Compound, Symmetry, Theory, Elastic constant C44 [GPa], Poisson's ratio ν_H in the Hill approximation
InAl3C3, P-6m2, MACE-MPA-0 (machine-learned potential), 21.00, 0.355